First-principles data

[r²SCAN] interstitial H near the SiO2/Si(110) interface, interface 2, 0.0 Å deep in Si, 1 bonded O neighbours when charged +1, 1 bonded Si when charged -1 (remark: one site in one model; a metastable level in HSE06; a charge may be bound only by the small cell; the same calculation in HSE06 missed its lab check): trap energy ET − EV for the 0/-1 transition, referenced to the Si valence band = 0.33 eV
[rev-vdW-DF2] hydroxylated (101) face of α-cristobalite SiO2 with 4.9 OH nm⁻² present as single silanols, band of the bend of OH bonded to Hf and Si (one mode per cell) at the reacting site after the step Hf-O-H* + ZrCl4 → Hf-O-ZrCl3* + HCl (earlier: HfCl4 binds at O-H and loses Cl as HCl, then H2O replaces the grafted group's Cl with OH, releasing HCl (three times)), 1.6 nm² supercell (remark: such values missed their lab check in r2SCAN+rVV10; the product may have lower forms): harmonic frequency ω = 1091 cm^-1
[optB88-vdW//rev-vdW-DF2] HCN* → CH* + N* on W(110) (remark: the same calculation in rev-vdW-DF2 missed its lab check): activation energy from the adsorbed reactant = 0.92 eV, Ea,app (from the gas-phase reactant) = -2.52 eV
[B2GP-PLYP-D3(BJ)//ωB97X-D3(BJ)] the gas-phase ion-pair formation e⁻ + WO2(OH)(OtBu) → WO2(OtBu)⁺ + OH⁻ + e⁻ (remark: not checked against measurements): Eth (thermochemical, 0 K) = 11.61 eV